Computed values

With HSE06, we obtain for K on the Er site (KEr) in potassium erbium oxide KErO2 (R-3m) (remark: further charges may be stable; 4f levels left out) a transition level ε(−/2−) measured from the VBM of 1.20 eV and a transition level ε(−/2−) measured down from the CBM of 4.44 eV. With DD-RSH-CAM, we obtain for a Li atom occupying a Cd lattice site (LiCd) in CdSO4·H2O (P21/c) (remark: further charges may be stable) a transition level ε(0/−) measured from the VBM of 2.51 eV and a transition level ε(0/−) measured down from the CBM of 5.81 eV.